* ordered InSe0.25S0.75 in P1, #1, +1.5% equibiaxial strain in (001), other strain components zero: PBEsol+D3 direction-averaged hole mass mh (harmonic mean) 0.372 mₑ
* Zn8S7Se in P3m1, at 15 GPa: DFT (PBEsol) direction-averaged hole mass mh (harmonic mean) 0.422 mₑ
* Cs2BiSbO4 in C2, C2 order with 33% unlike pairs: PBE+D3 (remark: doubtful) direction-averaged hole mass mh (harmonic mean) 2.792 mₑ
* SnO2 in I4/m: vdW-DF-cx (remark: doubtful) direction-averaged hole mass mh (harmonic mean) 7.725 mₑ
* O4 Sn1 Zn3 in Cm, #8: DFT-LDA direction-averaged hole mass mh (harmonic mean) 1.743 mₑ
* SnSi3 in P-4m2, +2% biaxial strain in the (110) plane, other dimensions held: DFT (PBE) (remark: doubtful: the gap is so narrow that the bands may be inverted) direction-averaged hole mass mh (harmonic mean) 0.123 mₑ
* ordered W0.5Mo0.5SSe in Pm, #6, +1.5% biaxial strain parallel to (001): DFT-LDA direction-averaged hole mass mh (harmonic mean) 0.722 mₑ
* ordered Si2.5Ge0.5N4 in Pm, #6, +0.75% biaxial strain parallel to (001): GFN1-xTB (tight binding) direction-averaged hole mass mh (harmonic mean) 1.839 mₑ, E_strain 1.289 meV atom⁻¹, ⟨σ∥⟩ (tension positive) 2.368 GPa
* Hf1 S1 Se1 in P3m1, #156, +3% equibiaxial strain in (0001), other strain components zero: PBE+D3(BJ) direction-averaged hole mass mh (harmonic mean) 0.281 mₑ, E_strain 18.91 meV atom⁻¹, ⟨σ∥⟩ (tension positive) 4.240 GPa
* SnGeS2 in P21/m, on the lattice of SnGeSe2: DFT-LDA direction-averaged hole mass mh (harmonic mean) 0.490 mₑ
* Ga3 N5 Y2 in R-3m, #166: DFT-LDA direction-averaged hole mass mh (harmonic mean) 0.665 mₑ
* Ba2HgB2O6 in R-3m, at 7.5 GPa: DFT (PBE) (remark: doubtful) direction-averaged hole mass mh (harmonic mean) 1.316 mₑ
* ordered Hf0.25Zr0.25Ti0.5S2 in Amm2, #38: DFT (PBE) (remark: doubtful: the gap is so narrow that the bands may be inverted) direction-averaged hole mass mh (harmonic mean) 0.253 mₑ
* Ge5Si9 in R3m: AM05 direction-averaged hole mass mh (harmonic mean) 0.165 mₑ
* Nb2 O10 Ta1 V1 in Pm, #6, [010] axis strained uniaxially by -2%: DFT (PBEsol) direction-averaged hole mass mh (harmonic mean) 2.344 mₑ, E_strain 3.906 meV atom⁻¹, uniaxial normal stress (compression negative) -4.464 GPa
* ordered Hf0.5Zr0.5O2 in Pmmn, #59, -1% biaxial strain parallel to (001): revTPSS (remark: doubtful) direction-averaged hole mass mh (harmonic mean) 1.158 mₑ